Calculated properties

1. Ba2LaTaO6 (space group No. 148), Pb-for-La substitution, 1 in 4: WC computed maximum gap around the Fermi energy 1.796 eV, computed energy gap between occupied and unoccupied states 0.000 eV
2. Ti2Ni2Al(100) surface (space group No. 127), 6.7 Å film: MS-B86bl work function Φ 3.77 eV
3. In4NP2As (space group No. 25), C-for-N substitution, 1 in 4: PBEsol density of states within about 0.4 eV of the Fermi energy 0.172 states/eV per atom
4. Cu3SbS4 (space group No. 31), Cr-for-Cu substitution (site 1 of 2), 1 in 12: r2SCAN substitutional energy -0.02 eV